DFT results

With DFT (r2SCAN), we obtain for InBN2 [P3m1] (remark: doubtful: it includes the strain energy of another functional's geometry) an E_form of 0.07 eV per atom.

With rev-vdW-DF2, we obtain for a 2D sheet of Ge2Sb2S5 an E_form of -0.33 eV per atom.

Calculations on SrPdPt [P-4m2] (2 + 2 superlattice) with vdW-DF2 (remark: doubtful: it includes the strain energy of another functional's geometry) yield an E_form of -0.89 eV per atom.

With MACE-MPA-0 (machine-learned potential), we obtain for ordered PbSnSe0.5S0.5Te [Pm] (1 + 1 superlattice) an E_form of -0.42 eV per atom.

With DFT (PBEsol), we obtain for MnFePtNi [P4mm] an E_form of -0.07 eV per atom.

Calculations on a 2D sheet of SnO2 with SevenNet-l3i5+D3(BJ) (machine-learned potential) yield an E_form of -1.50 eV per atom.

With PET-MAD-S 1.6 (machine-learned potential), we obtain for ordered Hf0.5Ti0.5TaN2 [Pmm2] (2 + 2 superlattice) an E_form of -1.63 eV per atom.

With DFT (LDA), we obtain for ordered Fe2SbTe0.5Se0.5 [P-6m2] (1 + 1 superlattice) (remark: doubtful: it includes the strain energy of another functional's geometry) an E_form of -0.02 eV per atom.

With LAK, we obtain for Bi2ScAlO6 [R3] (1 + 1 superlattice) (remark: doubtful: it includes the strain energy of another functional's geometry) an E_form of -2.45 eV per atom.

Calculations on AlInGaP2As [Pmm2] (1 + 1 superlattice) with PBE+D2 (remark: doubtful: it includes the strain energy of another functional's geometry) yield an E_form of -0.30 eV per atom.

With revPBE, we obtain for Si6GeCSn4 [Pc] (2 + 2 superlattice) an E_form of 0.24 eV per atom.

With MACE-MPA-0 (machine-learned potential), we obtain for Hf2PtAl [Pmmm] an E_form of -0.65 eV per atom.

With PET-OMat-S (machine-learned potential), we obtain for a 2D sheet of VTe2 (remark: doubtful: it includes the strain energy of another functional's geometry) an E_form of -0.31 eV per atom.

Calculations on ordered HfCo2Si0.5Ge0.5 [P4/mmm] (1 + 1 superlattice) with DFT (PBEsol) yield an E_form of -0.41 eV per atom.

With DFT (PBE), we obtain for cubic perovskite LaScO3 an E_form of -3.34 eV per atom.

With vdW-DF-cx, we obtain for a 2D sheet of GaS (remark: doubtful: it includes the strain energy of another functional's geometry) an E_form of -0.69 eV per atom.